Calculated properties

Crystal  Space group  Functional  Result
Sr2NiCu3Ge4  P-4m2, No. 115  r²SCAN  occupation n_3d per Ni atom 8.9; barycentre of the filled part of the Ni 3d band referenced to the Fermi energy -1.81 eV; occupation n_3d per Cu atom 9.7; barycentre of the filled part of the Cu 3d band referenced to the Fermi energy -3.43 eV; occupation n_4s per Ge atom 1.6; barycentre of the filled part of the Ge 4s band referenced to the Fermi energy -8.58 eV
Ti12In3Al  P4/mmm, No. 123  r²SCAN  occupation n_3d per Ti atom 2.9; barycentre of the filled part of the Ti 3d band referenced to the Fermi energy -1.46 eV; occupation n_5s per In atom 1.2; barycentre of the filled part of the In 5s band referenced to the Fermi energy -6.39 eV; occupation n_5p per In atom 2.9; barycentre of the filled part of the In 5p band referenced to the Fermi energy -2.44 eV
RbAmPo2  R-3m, No. 166  r2SCAN+rVV10  occupation n_6p per Po atom 4.6; barycentre of the filled part of the Po 6p band referenced to the Fermi energy -1.58 eV
La2NiIr4Ge3  P-4m2, No. 115  r²SCAN  occupation n_5d per La atom 2.1; barycentre of the filled part of the La 5d band referenced to the Fermi energy -2.94 eV; occupation n_4f per La atom 0.2; barycentre of the filled part of the La 4f band referenced to the Fermi energy -2.11 eV; occupation n_3d per Ni atom 8.8; barycentre of the filled part of the Ni 3d band referenced to the Fermi energy -1.87 eV